Computed values

ordered YSc$_{0.5}$Al$_{0.5}$N$_2$ in C2/m was studied in PET-OMat-S+D3(BJ) (machine-learned potential), where its ΔE$_f$ equals -1.68 eV atom⁻¹.